DFT results

α-Al2O3, N-Cu pair (N_O–Cu_i), charge +3, spin 3/2, about C1 symmetry, nucleus: O with 4 Al at 1.85 to 1.98 Å, 2.58 Å from the atom with the most spin by DD-PBE0 on HSE06 geometries → ¹⁷O isotropic hyperfine coupling constant -5.36 MHz, electron–nuclear dipolar coupling constant T for ¹⁷O (A∥ = A_iso + 2T) -3.51 MHz, nuclear quadrupole coupling constant of ¹⁷O 2.68 MHz, net unpaired spin inside the atomic Voronoi polyhedron 0.055 electrons
hexagonal GeO2, Y-Y pair (Y_Ge–Y_Ge), charge -1, spin 1/2, about C1 symmetry, nucleus: O with 1 Ge at 1.81 Å, with the most spin by HSE06 hybrid DFT (remark: this charge is never the stable one) → ¹⁷O isotropic hyperfine coupling constant -38.7 MHz, electron–nuclear dipolar coupling constant T for ¹⁷O (A∥ = A_iso + 2T) -133 MHz, nuclear quadrupole coupling constant of ¹⁷O -14.2 MHz, asymmetry parameter η 0.67, net unpaired spin inside the atomic Voronoi polyhedron 0.895 electrons, atomic s spin population ρs (PAW sphere) 0.011 electrons
monoclinic ZrO2 (No. 14), La substitutional on Zr, charge +2, spin 3/2, about C1 symmetry, nucleus: O with 1 O at 2.10 Å and 4 Zr at 2.22 to 2.45 Å, 8.09 Å from the atom with the most spin by PBEsol on HSE06 geometries (remark: a lower, rearranged state exists) → ¹⁷O isotropic hyperfine coupling constant -17.0 MHz, electron–nuclear dipolar coupling constant T for ¹⁷O (A∥ = A_iso + 2T) -20.4 MHz, nuclear quadrupole coupling constant of ¹⁷O -5.79 MHz, net unpaired spin inside the atomic Voronoi polyhedron 0.394 electrons
hexagonal La2O3 (No. 164), Al-N pair (Al_La–N_O), charge +2, spin 1/2, on the O site with 4 La at a mean 2.39 Å, about C1 symmetry, nucleus: O with 5 La at 2.42 to 2.98 Å, 3.14 Å from the atom with the most spin by HSE06 hybrid DFT → ¹⁷O isotropic hyperfine coupling constant -5.95 MHz, electron–nuclear dipolar coupling constant T for ¹⁷O (A∥ = A_iso + 2T) -3.67 MHz, nuclear quadrupole coupling constant of ¹⁷O 1.04 MHz, asymmetry parameter η 0.22, net unpaired spin inside the atomic Voronoi polyhedron 0.022 electrons, atomic s spin population ρs (PAW sphere) 0.001 electrons
monoclinic HfO2 (No. 14), Sr-vacancy pair (Sr_Hf–V_O), charge -1, spin 1/2, on the O site with 3 Hf at a mean 2.08 Å, about C1 symmetry, nucleus: O with 4 Hf at 2.17 to 2.28 Å, 2.18 Å from the atom with the most spin by HSE06 hybrid DFT → ¹⁷O isotropic hyperfine coupling constant -23.2 MHz, electron–nuclear dipolar coupling constant T for ¹⁷O (A∥ = A_iso + 2T) -5.76 MHz, nuclear quadrupole coupling constant of ¹⁷O 0.64 MHz, asymmetry parameter η 0.44, net unpaired spin inside the atomic Voronoi polyhedron 0.090 electrons, atomic s spin population ρs (PAW sphere) 0.003 electrons
zircon-type HfSiO4, N-P pair (N_O–P_Si), charge +1, spin 1/2, about Cs symmetry, nucleus: O with 1 P at 1.54 Å and 2 Hf at 2.21 to 2.36 Å, 2.66 Å from the atom with the most spin, mean of 2 alike by r2SCAN on HSE06 geometries (remark: in a test radical the isotropic part was over 25% off the all-electron value) → ¹⁷O isotropic hyperfine coupling constant -3.98 MHz, electron–nuclear dipolar coupling constant T for ¹⁷O (A∥ = A_iso + 2T) -6.11 MHz
zincite (ZnO), N interstitial defect, charge 0, spin 1/2, about Cs symmetry, nucleus: O with 1 N at 1.36 Å and 2 Zn at 1.97 Å, 1.36 Å from the atom with the most spin by PBEsol on HSE06 geometries → ¹⁷O isotropic hyperfine coupling constant -11.1 MHz, electron–nuclear dipolar coupling constant T for ¹⁷O (A∥ = A_iso + 2T) -34.7 MHz, nuclear quadrupole coupling constant of ¹⁷O 11.5 MHz, net unpaired spin inside the atomic Voronoi polyhedron 0.187 electrons
α-quartz SiO2 (P3221), Ir on Si's site, charge -1, spin 1, about C2 symmetry, nucleus: O with 1 Si at 1.60 Å and 1 Ir at 1.95 Å, 1.95 Å from the atom with the most spin, mean of 2 alike by HSE06 hybrid DFT → ¹⁷O isotropic hyperfine coupling constant -5.38 MHz, electron–nuclear dipolar coupling constant T for ¹⁷O (A∥ = A_iso + 2T) -10.6 MHz, nuclear quadrupole coupling constant of ¹⁷O -4.96 MHz, asymmetry parameter η 0.72, net unpaired spin inside the atomic Voronoi polyhedron 0.118 electrons, atomic s spin population ρs (PAW sphere) 0.002 electrons
B1 MgO, N-Na pair (N_O–Na_Mg), charge +1, spin 1/2, about Cs symmetry, nucleus: O with 1 N at 1.46 Å and 4 Mg at 2.01 to 2.26 Å, 1.46 Å from the atom with the most spin by DD-PBE0 on HSE06 geometries (remark: this charge is never the stable one) → ¹⁷O isotropic hyperfine coupling constant -14.1 MHz, electron–nuclear dipolar coupling constant T for ¹⁷O (A∥ = A_iso + 2T) -21.3 MHz, nuclear quadrupole coupling constant of ¹⁷O -13.6 MHz, net unpaired spin inside the atomic Voronoi polyhedron 0.101 electrons
tetragonal rutile SnO2, Hg substitutional on Sn, charge +1, spin 1/2, about C2h symmetry, nucleus: O with 2 Sn at 2.03 to 2.04 Å and 1 Hg at 2.21 Å, with the most spin, mean of 2 alike by r2SCAN on HSE06 geometries (remark: in a test radical the isotropic part was over 25% off the all-electron value) → ¹⁷O isotropic hyperfine coupling constant -69.0 MHz, electron–nuclear dipolar coupling constant T for ¹⁷O (A∥ = A_iso + 2T) -46.1 MHz
ordered Hf0.5Zr0.5O2 (No. 7), Y substitutional on Hf, polar orthorhombic phase, Hf and Zr in alternate (001) planes, charge +1, spin 1, about C1 symmetry, nucleus: O with 2 Zr at 2.11 to 2.16 Å, 1 O at 2.29 Å and 1 Y at 2.35 Å, 4.38 Å from the atom with the most spin by DD-PBE0 on HSE06 geometries (remark: a lower, rearranged state exists; the defect's images may have set the spin's place) → ¹⁷O isotropic hyperfine coupling constant -25.4 MHz, electron–nuclear dipolar coupling constant T for ¹⁷O (A∥ = A_iso + 2T) -41.7 MHz, nuclear quadrupole coupling constant of ¹⁷O -8.75 MHz, net unpaired spin inside the atomic Voronoi polyhedron 0.531 electrons
monoclinic Ga2O3, Au substitutional on Ga, charge -1, spin 1/2, on the Ga site with 6 O at a mean 2.00 Å, about C1 symmetry, nucleus: O with 3 Ga at 1.85 to 2.08 Å and 1 Au at 2.17 Å, 2.17 Å from the atom with the most spin by HSE06 hybrid DFT → ¹⁷O isotropic hyperfine coupling constant -62.8 MHz, electron–nuclear dipolar coupling constant T for ¹⁷O (A∥ = A_iso + 2T) -17.8 MHz, nuclear quadrupole coupling constant of ¹⁷O -1.94 MHz, asymmetry parameter η 0.51, net unpaired spin inside the atomic Voronoi polyhedron 0.104 electrons, atomic s spin population ρs (PAW sphere) 0.008 electrons